DFT results

## rhodium monoarsenide [Pnma], (100)-oriented surface, film 14.1 angstroms in thickness
GGA-PBEsol results
calculated Eg: 0.00 eV
observed: bulk RhAs (B31, Pnma): band gap 0 eV (a metal, no gap)

## Ca3Fe3Si2SbO14 [P321]
r²SCAN results
remark: not the ground state
maximum local spin moment: 3.912 Bohr magnetons

## MgNbOsGa [F-43m], Nb_{Mg}×, calculated in a cell of 32 atoms
PBEsol+SOC results
remark: doubtful
net spin magnetic moment per cell: 0.015 Bohr magnetons
maximum local spin moment: 0.006 Bohr magnetons

## Pb2CdSn2S5 [C2/m], neutral Sn-on-Pb antisite, 30-atom cell, from the pure elements
vdW-DF-cx results
remark: doubtful: it includes the strain energy of another functional's geometry
formation energy E_f: 0.77 eV

## ScHf5C6 [C2/m], Zr substituting for Hf (site 1 of 3), 1 in 20
HSE results
average DOS within approximately ±0.4 eV of the Fermi level: 0.192 states/eV per atom

## BaGa [P63/mmc], neutral Ga-on-Ba antisite, 24-atom cell
HSE results
remark: doubtful
average DOS within approximately ±0.4 eV of the Fermi level: 0.603 states/eV per atom

## AuAl [Pnma], (100)-oriented surface, film 6.2 angstroms in thickness
HSE results
average DOS within approximately ±0.2 eV of the Fermi level: 0.273 states/eV per atom

## VCr5Pd2 [P-4m2]
rev-vdW-DF2 results
remark: doubtful: this method may have relaxed the cell to another structure than the given one
average DOS within approximately ±0.4 eV of the Fermi level: 1.270 states/eV per atom
mixing enthalpy with respect to Pm-3n V3Pd and Pm-3n Cr3Pd: -4.065 meV per atom

## LaMn4Al8 [I4/mmm], Al_{Mn}×, 26-atom supercell, referenced to the pure elements
MACE-MPA-0 (machine-learned potential) results
remark: not the ground state
formation energy E_f: 0.08 eV

## Rb2OsF2Br4 [C2/m]
MS-PBEl results
remark: doubtful
calculated largest Eg near the Fermi energy: 0.847 eV

## Y2SiS [I4_1/amd], S_{i}×, calculated in a cell of 32 atoms
TM results
average DOS within approximately ±0.4 eV of the Fermi level: 0.240 states/eV per atom

## NbNi2Al [P4/mmm], (110)-oriented surface, film 5.9 angstroms in thickness
HISS results
remark: doubtful
average DOS within approximately ±0.2 eV of the Fermi level: 0.462 states/eV per atom

## Mn2Fe2Co3 [Imm2], (100)-oriented surface, film 3.6 angstroms in thickness
MEAM (force field) results
surface energy γ: 2.01 J/m2

## ordered K0.6Na0.4I [Immm], (010)-oriented surface, film 3.4 angstroms in thickness
GAM results
EA: 1.98 eV

## RhSbS [P213], (001) surface, 12.0 Å film
MACE-MPA-0 (machine-learned potential) results
surface energy γ: 0.86 J/m2

## alpha-tin monosulfide [Pnma], Mo_{Sn}, substitution level 1/16
AK13 results
net spin magnetic moment per cell: 1.999 Bohr magnetons
maximum local spin moment: 2.027 Bohr magnetons

## CuBiO3 [Pnma], (100)-oriented surface, film 6.6 angstroms in thickness
r²SCAN results
calculated Eg: 0.00 eV

## La2Y3 [R-3m]
HSE results
average DOS within approximately ±0.2 eV of the Fermi level: 1.007 states/eV per atom

## Ca2Cu3ZnGa4 [P-4m2], Ga_{Cu}× (5-fold site), calculated in a cell of 30 atoms
r²SCAN results
average nearest-neighbor outward relaxation at the defect site: 0.073 Å
maximum atomic displacement in the host lattice: 0.264 Å

## BaCa2Mg2In2 [R-3m], (11-20)-oriented surface, film 5.1 angstroms in thickness
AM05 results
remark: doubtful: it includes the strain energy of another functional's geometry
surface energy γ: 0.66 J/m2

## In2Al3P3As2 [Imm2]
HSE results
unit cell dimension a: 4.034 Å
lattice parameter b: 4.054 Å
unit cell dimension c: 28.62 Å
volumetric mass density: 3.926 g cm⁻³
mean nearest-neighbour (NN) spacing: 2.439 Å
min. internuclear distance: 2.394 Å

## Hf3MnIr2 [P4/mmm], (110) surface, 9.2 Å film
HSE results
magnetic moment: 0.30 μB per atom

## Sc2Nb3Ge3 [Amm2], As_{Ge} (site 2 of 4), substitution level 1/12
r²SCAN+rVV10 results
average DOS within approximately ±0.4 eV of the Fermi level: 0.496 states/eV per atom

## NaHCN2 [Pbcm], N_{C}×, calculated in a cell of 40 atoms
SCAN+rVV10 results
calculated largest Eg near the Fermi energy: 1.719 eV
calculated E_LUMO − E_HOMO: 1.719 eV